Simulation summary

r2SCAN+rVV10 gives a zero-bias junction of FE Hf0.5Zr0.5O2(001) (Pca2_1) with Ti-terminated TiN(111) on both sides (8 cation planes thick, ordered alloy, rock-salt TiN strained to fit the film, abrupt single-domain model, polarization counted from cubic fluorite, with 1 O added for each outermost cation at its top interface, polarized toward the top interface, at the interface that the polarization points away from) (remark: not checked against measurements) an areal density of Hf(film)–Ti(electrode) contacts of 12.6 per nm², a shortest Hf(film)–Ti(electrode) distance of 2.92 Å and a mean contact distance between the film's hafnium and the electrode's titanium atoms of 3.39 Å.